Relaxed structures from a DFT study of CH3CH2I adsorbed on Ir(111) precovered with 3.1 acac per nm²

They can include metastable forms and reference structures, such as a clean host or a free molecule. Learned potentials proposed many of the starting structures, and made any amorphous part.

A slab (C27H40IIr150O10), relaxed in rev-vdW-DF2 with the first 100 atoms held:
228
Lattice="13.643 0 0 -6.8215 11.8152 0 0 0 32.5" pbc="T T F"
Ir 1.364 0.788 6
Ir 4.093 0.788 6
Ir 6.821 0.788 6
Ir 9.55 0.788 6
Ir 12.279 0.788 6
Ir 0 3.151 6
Ir 2.729 3.151 6
Ir 5.457 3.151 6
Ir 8.186 3.151 6
Ir 10.914 3.151 6
Ir -1.364 5.514 6
Ir 1.364 5.514 6
Ir 4.093 5.514 6
Ir 6.822 5.514 6
Ir 9.55 5.514 6
Ir -2.729 7.877 6
Ir 0 7.877 6
Ir 2.729 7.877 6
Ir 5.457 7.877 6
Ir 8.186 7.877 6
Ir -4.093 10.24 6
Ir -1.364 10.24 6
Ir 1.364 10.24 6
Ir 4.093 10.24 6
Ir 6.822 10.24 6
Ir 0 0 8.228
Ir 2.729 0 8.228
Ir 5.457 0 8.228
Ir 8.186 0 8.228
Ir 10.914 0 8.228
Ir -1.364 2.363 8.228
Ir 1.364 2.363 8.228
Ir 4.093 2.363 8.228
Ir 6.822 2.363 8.228
Ir 9.55 2.363 8.228
Ir -2.729 4.726 8.228
Ir 0 4.726 8.228
Ir 2.729 4.726 8.228
Ir 5.457 4.726 8.228
Ir 8.186 4.726 8.228
Ir -4.093 7.089 8.228
Ir -1.364 7.089 8.228
Ir 1.364 7.089 8.228
Ir 4.093 7.089 8.228
Ir 6.821 7.089 8.228
Ir -5.457 9.452 8.228
Ir -2.729 9.452 8.228
Ir 0 9.452 8.228
Ir 2.729 9.452 8.228
Ir 5.457 9.452 8.228
Ir 0 1.575 10.456
Ir 2.729 1.575 10.456
Ir 5.457 1.575 10.456
Ir 8.186 1.575 10.456
Ir 10.914 1.575 10.456
Ir -1.364 3.938 10.456
Ir 1.364 3.938 10.456
Ir 4.093 3.938 10.456
Ir 6.822 3.938 10.456
Ir 9.55 3.938 10.456
Ir -2.729 6.301 10.456
Ir 0 6.301 10.456
Ir 2.729 6.301 10.456
Ir 5.457 6.301 10.456
Ir 8.186 6.301 10.456
Ir -4.093 8.665 10.456
Ir -1.364 8.665 10.456
Ir 1.364 8.665 10.456
Ir 4.093 8.665 10.456
Ir 6.821 8.665 10.456
Ir -5.457 11.027 10.456
Ir -2.729 11.027 10.456
Ir 0 11.027 10.456
Ir 2.729 11.027 10.456
Ir 5.457 11.027 10.456
Ir 1.364 0.788 12.684
Ir 4.093 0.788 12.684
Ir 6.821 0.788 12.684
Ir 9.55 0.788 12.684
Ir 12.279 0.788 12.684
Ir 0 3.151 12.684
Ir 2.729 3.151 12.684
Ir 5.457 3.151 12.684
Ir 8.186 3.151 12.684
Ir 10.914 3.151 12.684
Ir -1.364 5.514 12.684
Ir 1.364 5.514 12.684
Ir 4.093 5.514 12.684
Ir 6.822 5.514 12.684
Ir 9.55 5.514 12.684
Ir -2.729 7.877 12.684
Ir 0 7.877 12.684
Ir 2.729 7.877 12.684
Ir 5.457 7.877 12.684
Ir 8.186 7.877 12.684
Ir -4.093 10.24 12.684
Ir -1.364 10.24 12.684
Ir 1.364 10.24 12.684
Ir 4.093 10.24 12.684
Ir 6.822 10.24 12.684
Ir 5.46 0.018 14.896
Ir 8.196 0.011 14.903
Ir 10.904 0.008 14.927
Ir 1.343 2.354 14.883
Ir 4.096 2.372 14.905
Ir 6.816 2.373 14.928
Ir 9.552 2.358 14.907
Ir 12.274 2.354 14.905
Ir -2.718 4.744 14.914
Ir 0.008 4.74 14.894
Ir 2.728 4.727 14.909
Ir 5.453 4.723 14.904
Ir 8.177 4.725 14.892
Ir -4.084 7.103 14.91
Ir -1.361 7.089 14.932
Ir 1.36 7.088 14.896
Ir 4.068 7.088 14.926
Ir 6.818 7.123 14.913
Ir -2.732 9.442 14.904
Ir -0.014 9.445 14.899
Ir 5.43 9.44 14.94
Ir 2.723 9.466 14.922
Ir 8.175 9.462 14.947
Ir -4.113 11.807 14.886
Ir 6.809 11.808 14.9
Ir 2.725 1.573 17.032
Ir 8.177 6.283 17.048
Ir -0.02 11.016 17.039
Ir -2.709 11.053 17.043
Ir 5.459 1.544 17.131
Ir 8.191 1.58 17.137
Ir 10.942 1.603 17.099
Ir -1.327 3.927 17.072
Ir 1.344 3.883 17.055
Ir 4.1 3.913 17.15
Ir 6.856 3.954 17.11
Ir 9.56 3.975 17.053
Ir 2.745 6.216 17.09
Ir -2.696 6.266 17.144
Ir 5.48 6.317 17.052
Ir -4.085 8.647 17.144
Ir 4.055 8.63 17.134
Ir -1.349 8.665 17.101
Ir 1.345 8.68 17.099
Ir 6.812 8.656 17.146
Ir 2.725 11.039 17.117
Ir 5.449 11.022 17.091
Ir -5.388 11.052 17.098
Ir 0.009 1.53 17.235
Ir 0.054 6.296 17.211
C 0.129 0.456 19.147
O 2.253 6.026 19.062
C 1.034 6.688 19.139
C 1.334 8.216 19.133
C 5.784 11.236 19.138
O -5.5 11.561 19.088
O 10.752 1.795 19.25
C 8.356 1.524 19.301
O 5.215 1.591 19.295
C 4.231 3.787 19.299
O 6.613 4.191 19.271
O -2.99 6.324 19.293
C -3.932 8.544 19.286
O 3.739 8.598 19.254
O -1.549 8.921 19.255
O 6.656 8.962 19.26
O 2.434 11.106 19.284
C 9.607 2.264 19.549
C 5.435 4.621 19.521
H 0.521 8.742 19.649
C -2.713 9.338 19.561
H 4.9 11.654 19.642
C 8.415 0.125 19.73
H 7.5 2.051 19.731
H 3.345 4.266 19.733
H -4.802 9.027 19.742
C 4.442 2.432 19.822
C -3.759 7.176 19.803
C 2.626 8.487 19.819
C 6.208 9.988 19.826
H 6.038 6.631 20.035
H 0.891 2.231 20.118
H 0.001 5.084 20.138
H 8.617 4.053 20.208
H 10.42 4.127 20.224
H 4.278 6.299 20.201
H -2.044 11.265 20.206
C 0.12 1.465 20.282
H -0.861 1.954 20.34
C 5.285 5.883 20.323
C 0.194 6.157 20.288
H -0.766 6.686 20.346
H -3.821 11.008 20.329
C 9.542 3.494 20.4
C -2.833 10.542 20.442
H 0.209 10.552 20.612
H 8.156 6.459 20.802
H 2.858 1.477 20.861
C 0.711 11.497 20.865
H 6.784 0.442 21.112
C 3.768 2.05 21.111
C 9.166 6.813 21.074
H 0.328 0.947 21.241
H 0.739 6.286 21.244
C 2.646 8.523 21.325
C 6.197 9.955 21.328
H 5.433 5.619 21.391
H 9.529 3.165 21.458
H -2.712 10.21 21.494
H 9.685 6 21.596
H 4.419 1.395 21.706
H 3.472 2.932 21.693
H 2.911 7.512 21.683
H 9.047 7.686 21.73
H 1.662 8.778 21.737
H 6.149 8.922 21.697
H 3.408 9.224 21.687
H 7.145 10.407 21.676
H 5.379 10.56 21.742
H 1.348 11.319 21.749
H -1.508 3.527 21.911
C -1.352 3.639 22.992
H -0.432 4.23 23.136
H -0.38 1.702 23.248
H -2.192 4.211 23.41
I 10.691 1.028 23.47
C -1.187 2.303 23.679
H -1.055 2.386 24.762

A slab (C27H40IIr150O10), relaxed in rev-vdW-DF2 with the first 100 atoms held:
228
Lattice="13.643 0 0 -6.8215 11.8152 0 0 0 32.5" pbc="T T F"
Ir 1.364 0.788 6
Ir 4.093 0.788 6
Ir 6.821 0.788 6
Ir 9.55 0.788 6
Ir 12.279 0.788 6
Ir 0 3.151 6
Ir 2.729 3.151 6
Ir 5.457 3.151 6
Ir 8.186 3.151 6
Ir 10.914 3.151 6
Ir -1.364 5.514 6
Ir 1.364 5.514 6
Ir 4.093 5.514 6
Ir 6.822 5.514 6
Ir 9.55 5.514 6
Ir -2.729 7.877 6
Ir 0 7.877 6
Ir 2.729 7.877 6
Ir 5.457 7.877 6
Ir 8.186 7.877 6
Ir -4.093 10.24 6
Ir -1.364 10.24 6
Ir 1.364 10.24 6
Ir 4.093 10.24 6
Ir 6.822 10.24 6
Ir 0 0 8.228
Ir 2.729 0 8.228
Ir 5.457 0 8.228
Ir 8.186 0 8.228
Ir 10.914 0 8.228
Ir -1.364 2.363 8.228
Ir 1.364 2.363 8.228
Ir 4.093 2.363 8.228
Ir 6.822 2.363 8.228
Ir 9.55 2.363 8.228
Ir -2.729 4.726 8.228
Ir 0 4.726 8.228
Ir 2.729 4.726 8.228
Ir 5.457 4.726 8.228
Ir 8.186 4.726 8.228
Ir -4.093 7.089 8.228
Ir -1.364 7.089 8.228
Ir 1.364 7.089 8.228
Ir 4.093 7.089 8.228
Ir 6.821 7.089 8.228
Ir -5.457 9.452 8.228
Ir -2.729 9.452 8.228
Ir 0 9.452 8.228
Ir 2.729 9.452 8.228
Ir 5.457 9.452 8.228
Ir 0 1.575 10.456
Ir 2.729 1.575 10.456
Ir 5.457 1.575 10.456
Ir 8.186 1.575 10.456
Ir 10.914 1.575 10.456
Ir -1.364 3.938 10.456
Ir 1.364 3.938 10.456
Ir 4.093 3.938 10.456
Ir 6.822 3.938 10.456
Ir 9.55 3.938 10.456
Ir -2.729 6.301 10.456
Ir 0 6.301 10.456
Ir 2.729 6.301 10.456
Ir 5.457 6.301 10.456
Ir 8.186 6.301 10.456
Ir -4.093 8.665 10.456
Ir -1.364 8.665 10.456
Ir 1.364 8.665 10.456
Ir 4.093 8.665 10.456
Ir 6.821 8.665 10.456
Ir -5.457 11.027 10.456
Ir -2.729 11.027 10.456
Ir 0 11.027 10.456
Ir 2.729 11.027 10.456
Ir 5.457 11.027 10.456
Ir 1.364 0.788 12.684
Ir 4.093 0.788 12.684
Ir 6.821 0.788 12.684
Ir 9.55 0.788 12.684
Ir 12.279 0.788 12.684
Ir 0 3.151 12.684
Ir 2.729 3.151 12.684
Ir 5.457 3.151 12.684
Ir 8.186 3.151 12.684
Ir 10.914 3.151 12.684
Ir -1.364 5.514 12.684
Ir 1.364 5.514 12.684
Ir 4.093 5.514 12.684
Ir 6.822 5.514 12.684
Ir 9.55 5.514 12.684
Ir -2.729 7.877 12.684
Ir 0 7.877 12.684
Ir 2.729 7.877 12.684
Ir 5.457 7.877 12.684
Ir 8.186 7.877 12.684
Ir -4.093 10.24 12.684
Ir -1.364 10.24 12.684
Ir 1.364 10.24 12.684
Ir 4.093 10.24 12.684
Ir 6.822 10.24 12.684
Ir 5.46 0.018 14.896
Ir 8.196 0.011 14.903
Ir 10.903 0.008 14.927
Ir 1.343 2.354 14.883
Ir 4.096 2.372 14.905
Ir 6.816 2.373 14.928
Ir 9.551 2.358 14.907
Ir 12.274 2.354 14.905
Ir -2.719 4.744 14.914
Ir 0.008 4.74 14.894
Ir 2.729 4.727 14.909
Ir 5.453 4.724 14.904
Ir 8.177 4.726 14.892
Ir -4.084 7.103 14.909
Ir -1.361 7.089 14.932
Ir 1.36 7.089 14.896
Ir 4.068 7.088 14.926
Ir 6.818 7.124 14.913
Ir -2.732 9.442 14.904
Ir -0.014 9.445 14.899
Ir 5.431 9.44 14.94
Ir 2.723 9.467 14.922
Ir 8.175 9.462 14.947
Ir -4.113 11.807 14.886
Ir 6.809 11.809 14.9
Ir 2.725 1.574 17.032
Ir 8.177 6.283 17.048
Ir -0.02 11.017 17.039
Ir -2.709 11.054 17.043
Ir 5.459 1.545 17.131
Ir 8.191 1.58 17.137
Ir 10.942 1.604 17.099
Ir -1.327 3.928 17.072
Ir 1.344 3.883 17.055
Ir 6.856 3.954 17.11
Ir 9.561 3.975 17.052
Ir 2.745 6.217 17.09
Ir -2.697 6.267 17.144
Ir 5.48 6.318 17.052
Ir -4.085 8.647 17.143
Ir 4.055 8.63 17.134
Ir -1.349 8.665 17.1
Ir 1.346 8.68 17.099
Ir 6.812 8.656 17.147
Ir 2.724 11.039 17.117
Ir 5.449 11.022 17.091
Ir -5.388 11.052 17.098
Ir 0.009 1.53 17.235
Ir 4.1 3.913 17.151
Ir 0.054 6.296 17.211
C 0.129 0.457 19.147
O 2.253 6.027 19.063
C 1.034 6.689 19.139
C 1.335 8.216 19.133
C 5.784 11.237 19.138
O -5.501 11.559 19.088
C 8.355 1.523 19.3
O 5.218 1.591 19.296
O 10.75 1.798 19.25
C 4.229 3.784 19.299
O 6.61 4.194 19.271
O -2.991 6.328 19.294
C -3.93 8.549 19.286
O 3.74 8.598 19.254
O -1.547 8.92 19.254
O 6.655 8.963 19.26
O 2.433 11.106 19.285
C 9.605 2.266 19.547
C 5.431 4.621 19.52
H 0.522 8.744 19.648
C -2.71 9.341 19.559
H 4.9 11.656 19.641
C 8.418 0.126 19.733
H 7.498 2.05 19.73
H 3.342 4.262 19.734
H -4.799 9.035 19.74
C 4.445 2.431 19.825
C -3.761 7.18 19.803
C 2.626 8.487 19.819
C 6.206 9.989 19.826
H 6.027 6.634 20.03
H 0.896 2.23 20.118
H 0 5.085 20.136
H 8.609 4.053 20.204
H 10.412 4.133 20.217
H 4.269 6.294 20.203
H -2.029 11.261 20.21
C 0.122 1.465 20.282
H -0.857 1.957 20.34
C 5.278 5.884 20.322
C 0.193 6.158 20.287
H -0.767 6.687 20.346
H -3.81 11.023 20.312
C 9.536 3.498 20.396
C -2.828 10.547 20.437
H 0.235 10.547 20.645
H 8.15 6.459 20.792
H 2.857 1.499 20.875
C 0.725 11.503 20.88
H 6.789 0.443 21.117
C 3.78 2.052 21.118
C 9.158 6.815 21.069
H 0.33 0.946 21.241
H 0.738 6.286 21.244
C 2.646 8.523 21.325
C 6.194 9.957 21.329
H 5.432 5.62 21.389
H 9.527 3.171 21.454
H -2.724 10.215 21.491
H 9.676 6.003 21.594
H 4.424 1.382 21.703
H 3.506 2.936 21.709
H 2.914 7.514 21.684
H 9.034 7.688 21.725
H 1.663 8.777 21.738
H 6.138 8.924 21.699
H 3.407 9.227 21.687
H 7.144 10.403 21.676
H 5.38 10.568 21.741
H 1.369 11.35 21.764
H -1.508 3.57 21.879
C -1.349 3.699 22.957
H -0.437 4.307 23.089
H -0.347 1.781 23.237
H -2.196 4.265 23.371
I 10.735 1.073 23.485
C -1.16 2.377 23.663
H -1.022 2.479 24.745

A slab (C27H40IIr150O10), relaxed in rev-vdW-DF2 with the first 100 atoms held:
228
Lattice="13.643 0 0 -6.8215 11.8152 0 0 0 32.5" pbc="T T F"
Ir 1.364 0.788 6
Ir 4.093 0.788 6
Ir 6.821 0.788 6
Ir 9.55 0.788 6
Ir 12.279 0.788 6
Ir 0 3.151 6
Ir 2.729 3.151 6
Ir 5.457 3.151 6
Ir 8.186 3.151 6
Ir 10.914 3.151 6
Ir -1.364 5.514 6
Ir 1.364 5.514 6
Ir 4.093 5.514 6
Ir 6.822 5.514 6
Ir 9.55 5.514 6
Ir -2.729 7.877 6
Ir 0 7.877 6
Ir 2.729 7.877 6
Ir 5.457 7.877 6
Ir 8.186 7.877 6
Ir -4.093 10.24 6
Ir -1.364 10.24 6
Ir 1.364 10.24 6
Ir 4.093 10.24 6
Ir 6.822 10.24 6
Ir 0 0 8.228
Ir 2.729 0 8.228
Ir 5.457 0 8.228
Ir 8.186 0 8.228
Ir 10.914 0 8.228
Ir -1.364 2.363 8.228
Ir 1.364 2.363 8.228
Ir 4.093 2.363 8.228
Ir 6.822 2.363 8.228
Ir 9.55 2.363 8.228
Ir -2.729 4.726 8.228
Ir 0 4.726 8.228
Ir 2.729 4.726 8.228
Ir 5.457 4.726 8.228
Ir 8.186 4.726 8.228
Ir -4.093 7.089 8.228
Ir -1.364 7.089 8.228
Ir 1.364 7.089 8.228
Ir 4.093 7.089 8.228
Ir 6.821 7.089 8.228
Ir -5.457 9.452 8.228
Ir -2.729 9.452 8.228
Ir 0 9.452 8.228
Ir 2.729 9.452 8.228
Ir 5.457 9.452 8.228
Ir 0 1.575 10.456
Ir 2.729 1.575 10.456
Ir 5.457 1.575 10.456
Ir 8.186 1.575 10.456
Ir 10.914 1.575 10.456
Ir -1.364 3.938 10.456
Ir 1.364 3.938 10.456
Ir 4.093 3.938 10.456
Ir 6.822 3.938 10.456
Ir 9.55 3.938 10.456
Ir -2.729 6.301 10.456
Ir 0 6.301 10.456
Ir 2.729 6.301 10.456
Ir 5.457 6.301 10.456
Ir 8.186 6.301 10.456
Ir -4.093 8.665 10.456
Ir -1.364 8.665 10.456
Ir 1.364 8.665 10.456
Ir 4.093 8.665 10.456
Ir 6.821 8.665 10.456
Ir -5.457 11.027 10.456
Ir -2.729 11.027 10.456
Ir 0 11.027 10.456
Ir 2.729 11.027 10.456
Ir 5.457 11.027 10.456
Ir 1.364 0.788 12.684
Ir 4.093 0.788 12.684
Ir 6.821 0.788 12.684
Ir 9.55 0.788 12.684
Ir 12.279 0.788 12.684
Ir 0 3.151 12.684
Ir 2.729 3.151 12.684
Ir 5.457 3.151 12.684
Ir 8.186 3.151 12.684
Ir 10.914 3.151 12.684
Ir -1.364 5.514 12.684
Ir 1.364 5.514 12.684
Ir 4.093 5.514 12.684
Ir 6.822 5.514 12.684
Ir 9.55 5.514 12.684
Ir -2.729 7.877 12.684
Ir 0 7.877 12.684
Ir 2.729 7.877 12.684
Ir 5.457 7.877 12.684
Ir 8.186 7.877 12.684
Ir -4.093 10.24 12.684
Ir -1.364 10.24 12.684
Ir 1.364 10.24 12.684
Ir 4.093 10.24 12.684
Ir 6.822 10.24 12.684
Ir 5.461 0.019 14.895
Ir 8.195 0.011 14.903
Ir 10.903 0.008 14.924
Ir 1.344 2.354 14.883
Ir 4.096 2.372 14.906
Ir 6.817 2.375 14.93
Ir 9.551 2.357 14.907
Ir 12.274 2.355 14.905
Ir -2.72 4.744 14.914
Ir 0.009 4.739 14.894
Ir 2.73 4.726 14.911
Ir 5.453 4.723 14.907
Ir 8.178 4.725 14.893
Ir -4.084 7.103 14.909
Ir -1.362 7.088 14.93
Ir 1.361 7.088 14.896
Ir 4.068 7.087 14.927
Ir 6.818 7.124 14.914
Ir -2.732 9.442 14.906
Ir -0.015 9.445 14.899
Ir 5.429 9.44 14.939
Ir 2.722 9.466 14.921
Ir 8.174 9.463 14.945
Ir -4.113 11.808 14.886
Ir 6.808 11.809 14.899
Ir 2.726 1.574 17.033
Ir 8.176 6.283 17.049
Ir -0.02 11.016 17.04
Ir -2.708 11.056 17.04
Ir 5.462 1.545 17.131
Ir 8.194 1.581 17.138
Ir 10.941 1.605 17.097
Ir -1.327 3.927 17.073
Ir 1.345 3.882 17.055
Ir 6.859 3.956 17.117
Ir 9.56 3.974 17.056
Ir 2.745 6.215 17.093
Ir -2.693 6.266 17.14
Ir 5.479 6.319 17.052
Ir 4.053 8.63 17.134
Ir -4.088 8.65 17.139
Ir -1.353 8.663 17.103
Ir 1.345 8.681 17.095
Ir 6.809 8.657 17.148
Ir 2.726 11.039 17.113
Ir 5.448 11.023 17.088
Ir -5.388 11.052 17.097
Ir 0.011 1.53 17.233
Ir 4.102 3.912 17.158
Ir 0.052 6.298 17.204
C 0.131 0.457 19.146
O 2.237 6.02 19.063
C 1.022 6.692 19.131
C 1.331 8.217 19.127
C 5.778 11.246 19.135
O -5.504 11.55 19.085
O 10.782 1.816 19.235
O 5.232 1.579 19.287
C 8.387 1.555 19.297
C 4.238 3.77 19.304
O 6.618 4.208 19.295
O -3.02 6.324 19.296
C -3.943 8.551 19.304
O 3.735 8.6 19.254
O -1.555 8.883 19.262
O 6.644 8.971 19.265
O 2.442 11.122 19.28
C 5.432 4.621 19.536
C 9.652 2.242 19.623
H 0.519 8.747 19.642
C -2.713 9.31 19.572
H 4.895 11.672 19.633
C 8.418 0.145 19.711
H 7.536 2.084 19.734
H 3.348 4.234 19.748
C -3.875 7.147 19.726
H -4.809 9.061 19.733
C 4.482 2.422 19.838
C 2.621 8.484 19.818
C 6.185 9.995 19.825
H 5.978 6.654 20.027
H 0.947 2.196 20.115
H -0.029 5.102 20.134
H 4.228 6.267 20.204
H -2.015 11.238 20.183
C 0.142 1.466 20.281
H -0.814 2.003 20.328
C 5.249 5.888 20.323
C 0.165 6.176 20.272
H -0.794 6.707 20.31
H -3.795 11.015 20.313
H 10.393 4.102 20.386
H 8.155 5.915 20.365
C -2.815 10.533 20.432
C 9.645 3.339 20.645
H 0.245 10.547 20.612
H 8.65 3.79 20.732
C 8.83 6.671 20.801
C 0.699 11.523 20.837
H 6.735 0.446 21.028
H 2.875 1.644 20.98
H 0.32 0.953 21.248
C 3.878 2.068 21.166
H 0.703 6.322 21.23
H 8.233 7.488 21.221
C 2.631 8.51 21.322
C 6.144 9.96 21.328
H 5.406 5.639 21.392
H -2.7 10.217 21.489
H 9.918 2.897 21.623
H 9.41 6.176 21.596
H 4.476 1.302 21.677
H 2.828 7.484 21.681
H 1.662 8.824 21.727
H 6.053 8.928 21.695
H 3.433 9.158 21.698
H 7.095 10.383 21.699
H 5.331 10.585 21.721
H 1.314 11.413 21.748
H 3.757 2.954 21.805
H 1.086 3.83 21.978
H -0.399 3.509 22.893
C 0.689 3.668 22.988
H 1.134 2.749 23.396
H 0.522 5.787 23.483
C 0.94 4.858 23.883
I 3.074 5.281 24.087
H 0.6 4.71 24.913

A slab (C27H40IIr150O10), relaxed in rev-vdW-DF2 with the first 100 atoms held:
228
Lattice="13.643 0 0 -6.8215 11.8152 0 0 0 32.5" pbc="T T F"
Ir 1.364 0.788 6
Ir 4.093 0.788 6
Ir 6.821 0.788 6
Ir 9.55 0.788 6
Ir 12.279 0.788 6
Ir 0 3.151 6
Ir 2.729 3.151 6
Ir 5.457 3.151 6
Ir 8.186 3.151 6
Ir 10.914 3.151 6
Ir -1.364 5.514 6
Ir 1.364 5.514 6
Ir 4.093 5.514 6
Ir 6.822 5.514 6
Ir 9.55 5.514 6
Ir -2.729 7.877 6
Ir 0 7.877 6
Ir 2.729 7.877 6
Ir 5.457 7.877 6
Ir 8.186 7.877 6
Ir -4.093 10.24 6
Ir -1.364 10.24 6
Ir 1.364 10.24 6
Ir 4.093 10.24 6
Ir 6.822 10.24 6
Ir 0 0 8.228
Ir 2.729 0 8.228
Ir 5.457 0 8.228
Ir 8.186 0 8.228
Ir 10.914 0 8.228
Ir -1.364 2.363 8.228
Ir 1.364 2.363 8.228
Ir 4.093 2.363 8.228
Ir 6.822 2.363 8.228
Ir 9.55 2.363 8.228
Ir -2.729 4.726 8.228
Ir 0 4.726 8.228
Ir 2.729 4.726 8.228
Ir 5.457 4.726 8.228
Ir 8.186 4.726 8.228
Ir -4.093 7.089 8.228
Ir -1.364 7.089 8.228
Ir 1.364 7.089 8.228
Ir 4.093 7.089 8.228
Ir 6.821 7.089 8.228
Ir -5.457 9.452 8.228
Ir -2.729 9.452 8.228
Ir 0 9.452 8.228
Ir 2.729 9.452 8.228
Ir 5.457 9.452 8.228
Ir 0 1.575 10.456
Ir 2.729 1.575 10.456
Ir 5.457 1.575 10.456
Ir 8.186 1.575 10.456
Ir 10.914 1.575 10.456
Ir -1.364 3.938 10.456
Ir 1.364 3.938 10.456
Ir 4.093 3.938 10.456
Ir 6.822 3.938 10.456
Ir 9.55 3.938 10.456
Ir -2.729 6.301 10.456
Ir 0 6.301 10.456
Ir 2.729 6.301 10.456
Ir 5.457 6.301 10.456
Ir 8.186 6.301 10.456
Ir -4.093 8.665 10.456
Ir -1.364 8.665 10.456
Ir 1.364 8.665 10.456
Ir 4.093 8.665 10.456
Ir 6.821 8.665 10.456
Ir -5.457 11.027 10.456
Ir -2.729 11.027 10.456
Ir 0 11.027 10.456
Ir 2.729 11.027 10.456
Ir 5.457 11.027 10.456
Ir 1.364 0.788 12.684
Ir 4.093 0.788 12.684
Ir 6.821 0.788 12.684
Ir 9.55 0.788 12.684
Ir 12.279 0.788 12.684
Ir 0 3.151 12.684
Ir 2.729 3.151 12.684
Ir 5.457 3.151 12.684
Ir 8.186 3.151 12.684
Ir 10.914 3.151 12.684
Ir -1.364 5.514 12.684
Ir 1.364 5.514 12.684
Ir 4.093 5.514 12.684
Ir 6.822 5.514 12.684
Ir 9.55 5.514 12.684
Ir -2.729 7.877 12.684
Ir 0 7.877 12.684
Ir 2.729 7.877 12.684
Ir 5.457 7.877 12.684
Ir 8.186 7.877 12.684
Ir -4.093 10.24 12.684
Ir -1.364 10.24 12.684
Ir 1.364 10.24 12.684
Ir 4.093 10.24 12.684
Ir 6.822 10.24 12.684
Ir 5.46 0.019 14.896
Ir 8.196 0.011 14.903
Ir 10.903 0.008 14.926
Ir 1.343 2.354 14.882
Ir 4.096 2.372 14.905
Ir 6.816 2.374 14.928
Ir 9.551 2.358 14.907
Ir 12.274 2.355 14.905
Ir -2.719 4.744 14.914
Ir 0.008 4.74 14.894
Ir 2.729 4.727 14.909
Ir 5.453 4.724 14.905
Ir 8.177 4.726 14.893
Ir -4.084 7.103 14.91
Ir -1.361 7.089 14.932
Ir 1.36 7.088 14.896
Ir 4.068 7.088 14.927
Ir 6.818 7.124 14.914
Ir -2.732 9.442 14.904
Ir -0.014 9.445 14.899
Ir 5.431 9.44 14.94
Ir 2.723 9.466 14.922
Ir 8.175 9.462 14.946
Ir -4.112 11.807 14.885
Ir 6.809 11.809 14.9
Ir 2.726 1.574 17.032
Ir 8.177 6.283 17.049
Ir -0.02 11.017 17.039
Ir -2.709 11.054 17.043
Ir 5.46 1.545 17.132
Ir 8.191 1.58 17.136
Ir 10.942 1.604 17.099
Ir -1.327 3.928 17.072
Ir 1.345 3.883 17.055
Ir 6.856 3.954 17.111
Ir 9.56 3.974 17.054
Ir 2.744 6.216 17.091
Ir -2.697 6.266 17.145
Ir 5.48 6.318 17.052
Ir -4.085 8.648 17.143
Ir 4.055 8.631 17.134
Ir -1.349 8.664 17.1
Ir 1.346 8.681 17.098
Ir 6.812 8.656 17.148
Ir 2.725 11.04 17.117
Ir 5.449 11.023 17.09
Ir -5.387 11.051 17.097
Ir 0.011 1.53 17.23
Ir 4.1 3.913 17.151
Ir 0.054 6.296 17.21
C 0.134 0.457 19.142
O 2.249 6.027 19.064
C 1.03 6.691 19.137
C 1.334 8.218 19.132
C 5.785 11.242 19.136
O -5.498 11.557 19.086
C 8.36 1.531 19.295
O 5.216 1.591 19.296
O 10.755 1.808 19.25
C 4.231 3.786 19.299
O 6.613 4.196 19.275
O -3 6.327 19.297
C -3.93 8.552 19.286
O 3.74 8.599 19.253
O -1.547 8.914 19.254
O 6.654 8.968 19.266
O 2.431 11.109 19.284
C 5.434 4.623 19.523
C 9.61 2.268 19.561
H 0.522 8.749 19.647
C -2.708 9.338 19.56
H 4.903 11.668 19.638
C 8.422 0.134 19.735
H 7.503 2.056 19.726
H 3.344 4.263 19.734
H -4.798 9.042 19.739
C 4.448 2.433 19.827
C -3.769 7.181 19.802
C 2.626 8.485 19.819
C 6.202 9.995 19.828
H 6.028 6.636 20.036
H 0.922 2.218 20.11
H 0.006 5.088 20.144
H 4.27 6.295 20.205
H -2.014 11.254 20.213
C 0.127 1.474 20.268
H -0.842 1.989 20.289
H 8.612 4.033 20.27
H 10.414 4.122 20.27
C 5.279 5.885 20.325
C 0.187 6.165 20.285
H -0.778 6.686 20.331
H -3.798 11.028 20.312
C 9.543 3.477 20.442
C -2.819 10.545 20.439
H 0.315 10.534 20.727
H 8.137 6.455 20.776
H 2.861 1.51 20.889
C 0.745 11.53 20.899
H 6.764 0.439 21.08
C 3.789 2.059 21.125
C 9.14 6.819 21.063
H 0.288 0.969 21.241
H 0.724 6.311 21.244
C 2.646 8.513 21.325
C 6.183 9.97 21.331
H 5.431 5.622 21.392
H 9.542 3.125 21.494
H -2.72 10.212 21.492
H 9.656 6.011 21.596
H 4.433 1.387 21.707
H 3.522 2.945 21.717
H 2.865 7.489 21.677
H 9.003 7.692 21.715
H 1.675 8.808 21.738
H 6.123 8.94 21.706
H 3.439 9.178 21.692
H 7.129 10.419 21.683
H 5.367 10.586 21.734
H -1.398 3.432 21.799
H 1.385 11.482 21.799
H 0.745 2.707 22.941
C -1.28 3.481 22.886
H 0.609 4.481 22.913
C 0.164 3.558 23.323
H -1.896 4.293 23.29
I 11.386 1.666 23.614
H 0.26 3.584 24.417
